Calculated properties

We ran r2SCAN on a (100)-oriented surface of monoclinic disodium cyanamide (Na2CN2) in C2/m (14.2 Å thin film) and found that its calculated Eg is 2.93 eV. We ran r2SCAN+D3(BJ) on hexagonal ordered GaTe0.5S0.5 in P6_3mc and found that its unit-cell edge length a is 3.841 Å, its c-axis length is 16.22 Å, its density is 4.794 g/cm3, its mean nearest-neighbour distance is 2.463 Å and its mean interlayer distance is 8.109 Å. When a (101)-oriented surface of tetragonal Zr2BiO2 in I4/mmm (7.1 Å thin film) is calculated with PBEsol, the surface energy γ is 1.17 J m⁻². We ran r2SCAN on neutral antisite Al on the Mg sublattice (AlMg) (next to 1 Al, 1 Cu and 10 Mg) in hexagonal Mg14CuAl in P-6m2 (48-atom supercell) and found that its DOS near EF (about ±0.4 eV) is 0.334 states/eV per atom. We ran r2SCAN on a neutral O monovacancy (VO) in hexagonal Lu5Ge3O in P6_3/mcm (36-atom cell, μi = μi(pure element)) and found that its formation enthalpy is 6.15 eV. When a (001)-oriented surface of orthorhombic MoRu6Al5 in Immm (6.3 Å thin film) is calculated with PET-OMAD-S (machine-learned potential), the surface energy γ is 2.39 J m⁻². We ran optPBE-vdW on a nanosheet of triclinic Be2H3BO5 in P1 (1 layer thick) and found that its calculated Eg is 2.83 eV. When orthorhombic ScSbTe in Pnma is calculated with optPBE-vdW, the heat of formation is -0.85 eV atom⁻¹.